Q: What does one-shot HSE06 on r2SCAN+rVV10 orbitals and geometries give for a free-standing (100) slab of antipolar orthorhombic (Pbca) Hf0.5Zr0.5O2 with 6 cation layers (indexed on a 10.0 × 5.2 × 5.1 Å cell, Hf and Zr in alternate planes, with 1 H2O taken up on each face per 27 Å² cell) (remark: not checked against measurements; sensitive to the arrangement of H)?
A: The ionization potential change ΔI compared with the bare slab (bulk valence band top to vacuum level, both faces averaged) is -0.87 eV.

Task: estimate the one-shot HSE06 on r2SCAN+rVV10 orbitals and geometries result for a Pca2_1 ZrO2 (010) slab in vacuum (6 cation layers) (polar axis c, with 2 HF taken up on each face per 27 Å² cell) (remark: not checked against measurements; sensitive to the arrangement of H).
Answer: ionization potential change ΔI compared with the bare slab (bulk valence band top to vacuum level, both faces averaged) -0.44 eV

Q: What does one-shot HSE06 on r2SCAN+rVV10 orbitals and geometries give for a t-HfO2 (101) slab in vacuum (P42/nmc, 5 cation layers) (indexed on a 3.6 × 3.6 × 5.2 Å cell, with 1 HF taken up on each face per 45 Å² cell) (remark: not checked against measurements; sensitive to the arrangement of H)?
A: The ionization potential change ΔI compared with the bare slab (bulk valence band top to vacuum level, both faces averaged) is 0.20 eV.